Computed values

At the r2SCAN-L level, Ti-site W (next to 8 Ga and 4 Ti) in Ti3Ga5 (Pmmm, #47) (1 in 12) (remark: doubtful: it includes the strain energy of another functional's geometry) shows a substitution energy of 1.24 eV.